| Crystal | Space group | System | Method | Remark | Result | experiment |
|---|---|---|---|---|---|---|
| ZrNbZn6 | P4/mmm | - | vdW-DF-cx | - | average DOS within approximately ±0.4 eV of the Fermi level 0.540 states/eV per atom | - |
| ordered Ge0.4Si0.6 | Imma | neutral vacant Ge site (VGe) (next to 2 Ge and 2 Si), simulation box of 50 atoms | hybrid DFT (HSE06) | - | calculated ε(lowest unoccupied) − ε(highest occupied) 0.000 eV | - |
| ordered Hf0.5Ti0.5Zn | P4/mmm | neutral Ti antisite on the Hf site (TiHf), 32-site supercell, all Δμ = 0 relative to the elemental phases | DFT (PBEsol) | - | ΔE_f 0.10 eV | - |
| WTiSiC3(11-20) slab | P3m1 | film thickness 9.5 Å | sX-LDA | - | calculated bandgap energy 0.00 eV | - |
| Ir4Bi3SbSe4 | R3 | - | PET-MAD-S 1.6 (machine-learned potential) | - | volume 21.1 Å3/atom | - |
| TiPd5Si | P4/mmm | neutral Pd vacancy (11-fold site), 28-atom cell, from the pure elements | DFT (PBEsol) | - | ΔE_f 2.30 eV | - |
| In3Ga3P4Sb2 | Cm | - | GW (G0W0@r2SCAN) | - | calculated bandgap energy 0.79 eV | - |
| Sn3GeSi9C | Cm | - | hybrid DFT (HSE06) | - | calculated bandgap energy 0.00 eV | - |
| NaBeP(1 0 0) slab | P4/nmm | film thickness 7.5 Å | WC | - | electron affinity 2.40 eV | - |
| scheelite-type UGeO4(0 0 1) slab | - | film thickness 11.0 Å | PBEsol+SOC | - | highest spin moment of any atom 1.686 μB; largest orbital moment magnitude on any atom 2.258 μB | - |
| Pb3Sn3S4Se2 | P-1 | Au substituting for Sn (next to 3 S and 3 Se), 1 in 9 | DFT (LDA) | doubtful: it includes the strain energy of another functional's geometry | substitution energy 2.22 eV | - |
| Fe2Co2Pd | - | (101) film, about 11 Å thick (on the ordered crystal's own axes), with Ir for the outermost Co | DFT (LDA) | - | WF 4.78 eV | - |
| AlGaO3 | P61 | - | MACE-MPA-0 (machine-learned potential) | - | volume 13.3 Å3/atom | - |
| LaIrSiP | P4/nmm | - | DFT (PBEsol) | - | average DOS within approximately ±0.4 eV of the Fermi level 0.349 states/eV per atom | - |
| VSiSb | P4/nmm | (100) surface, 5.3 Å film | DFT (r2SCAN) | - | degree of spin polarisation around E_F -64.30 %; highest spin moment of any atom 1.909 μB | - |
| Zn3Al3Ga2 | R-3m | - | MACE-MPA-0 (machine-learned potential) | doubtful: the cell and its end members may not have kept one structure | excess enthalpy over a mechanical mixture of R-3m Zn3Ga5 and R-3m Zn3Al5 3.749 meV atom⁻¹ | - |
| Ti3SnN | Cmcm | Fe-on-Ti substitution (FeTi) (15-fold site), 1 out of 18 | DFT (r2SCAN) | - | average DOS within approximately ±0.4 eV of the Fermi level 0.580 states/eV per atom; degree of spin polarisation around E_F -4.88 %; net spin magnetisation per cell 3.143 μB; highest spin moment of any atom 2.796 μB | - |
| ordered Hf2.5Zr0.5O | C2 | - | DFT (r2SCAN) | - | mean Zr–neighbor distance (2 nearest neighbors) 2.276 Å; mean Hf–neighbor distance (2 nearest neighbors) 2.234 Å | - |
| BaCu2P2 | I4/mmm | - | MACE-MPA-0 (machine-learned potential) | - | lowest Γ-point phonon frequency excluding acoustic modes (imaginary reported as negative) 20.45 1/cm | - |
| Mo2RuNi | I4/mmm | - | rMS-RPBEl | - | average DOS within approximately ±0.2 eV of the Fermi level 0.520 states/eV per atom; average Fermi velocity 6.362 10⁵ m/s | - |
| alpha-As2Te3 | C2/m | Mo-on-As substitution (MoAs) (6-fold site), dopant: Mo, 8.33% | hybrid DFT (HSE06) | - | calculated largest energy gap near the Fermi level 0.643 eV; calculated ε(lowest unoccupied) − ε(highest occupied) 0.643 eV; net spin magnetisation per cell 3 μB; highest spin moment of any atom 2.388 μB | undoped As2Te3 (C2/m): band gap = 1.0 eV (298 K) |
| BaCoF6(11-20) slab | R-3m | film thickness 7.3 Å | hybrid DFT (HSE06) | - | magnetic moment 0.62 Bohr magnetons per atom | - |
| Ga2Al2N3P | R3m | - | hybrid DFT (HSE06) | - | calculated bandgap energy 0.00 eV | - |
| ordered SnS0.25Se1.75 | Cm | 2D form, 1L nanosheet | r2SCAN-L | doubtful | electron affinity 5.07 eV | - |
| Ti4CuNi | P4/mmm | - | DFT (PBEsol) | - | average DOS within approximately ±0.4 eV of the Fermi level 0.775 states/eV per atom; arithmetic mean of the Voigt and Reuss shear moduli 62.36 GPa; Young's modulus E in the Hill approximation 163.6 GPa; elastic stiffness c11 235.0 GPa; elastic stiffness c12 82.06 GPa; elastic stiffness c13 123.8 GPa | - |
| BaHgAsF(1 0 0) slab | P4/nmm | film thickness 8.9 Å | TM | - | electron affinity 2.68 eV | - |
| ordered Mg0.4Zn0.6O | Imm2 | - | DFT (PBEsol) | - | volume 11.8 Å3/atom | - |
| TiMnAl2(1 1 0) slab | P4/mmm | film thickness 5.9 Å | PET-OMat-S (machine-learned potential) | - | surface energy σ 1.66 J m-2 | - |
| AgPbBr3 | Pm | neutral vacant Pb site (VPb), simulation box of 35 atoms | LC-ωPBE | doubtful: the moment doesn't fit the electron count, so bands are partly filled on this k-mesh | calculated largest energy gap near the Fermi level 3.868 eV; calculated ε(lowest unoccupied) − ε(highest occupied) 0.000 eV; net spin magnetisation per cell 1 μB; highest spin moment of any atom 0.321 μB | - |
| MgY8S4 | C2/m | - | hybrid DFT (HSE06) | - | average DOS within approximately ±0.4 eV of the Fermi level 0.576 states/eV per atom | - |
| Tl2HgGeTe4(0 0 1) slab | I-42m | film thickness 10.5 Å | DFT (r2SCAN) | - | surface energy σ 0.52 J m-2 | - |
| KRbU2O6 | Fm-3m | - | DFT (PBEsol) | - | arithmetic mean of the Voigt and Reuss shear moduli 70.91 GPa; Young's modulus E in the Hill approximation 182.4 GPa; highest Gamma-point phonon wavenumber of the calculated cell 791.9 1/cm; highest spin moment of any atom 0.846 μB; excess enthalpy over a mechanical mixture of Pm-3m RbUO3 and Pm-3m KUO3 0.436 meV atom⁻¹; VRH Poisson's ratio 0.286 | - |